Computed values

Calculations on monoclinic In<sub>8</sub>Al<sub>2</sub>P<sub>8</sub>BiSb (Pm, no. 6) with WC (remark: doubtful: it includes the strain energy of another functional's geometry) yield a formation energy of -0.18 eV per atom.

Calculations on tetragonal HfAu<sub>4</sub> intermetallic (I4/mmm, no. 139) with SevenNet-l3i5 (machine-learned potential) yield a formation energy of -0.32 eV per atom.

Calculations on tetragonal La<sub>2</sub>CoIr<sub>3</sub>B<sub>4</sub>C<sub>2</sub> (P4<sub>2</sub>/mcm, no. 132) with BEEF-vdW (remark: doubtful: it includes the strain energy of another functional's geometry) yield a formation energy of -0.53 eV per atom.

Calculations on rhombohedral scandium gold telluride (ScAuTe<sub>2</sub>) (R-3m, no. 166) with SCAN+rVV10 (remark: doubtful: it includes the strain energy of another functional's geometry) yield a formation energy of -0.61 eV per atom.

Calculations on tetragonal Ni<sub>2</sub>AgPb intermetallic (I4/mmm, no. 139) with MACE-MPA-0 (machine-learned potential) yield a formation energy of 0.21 eV per atom.

With MACE-MPA-0 (machine-learned potential), we obtain for monoclinic copper zirconium tin oxide (Cu<sub>4</sub>ZrSnO<sub>6</sub>) (Cm, no. 8) a formation energy of -1.28 eV per atom.

With vdW-DF, we obtain for monoclinic CoCu<sub>6</sub>Al<sub>7</sub> intermetallic (P2/m, no. 10) (remark: doubtful: it includes the strain energy of another functional's geometry) a formation energy of -0.20 eV per atom.

With mBEEF, we obtain for tetragonal TaCo<sub>2</sub>Al<sub>3</sub> intermetallic (P4/mmm, no. 123) a formation energy of -0.55 eV per atom.

With PBEsol, we obtain for TlInCuCl2Br2 (Cmcm) a formation energy of -0.72 eV per atom.

With RPA@PBEsol, we obtain for cubic ZrRuOsAl intermetallic (F-43m, no. 216) (remark: doubtful: it includes the strain energy of another functional's geometry) a formation energy of -0.54 eV per atom.

With r²SCAN-L, we obtain for rhombohedral CdZn<sub>5</sub>S<sub>4</sub>Te<sub>2</sub> (R3, no. 146) a formation energy of -0.76 eV per atom.

With MACE-MPA-0 (machine-learned potential), we obtain for tetragonal lanthanum nickel antimonide (LaNiSb<sub>2</sub>) (P4/nmm, no. 129) a formation energy of -0.78 eV per atom.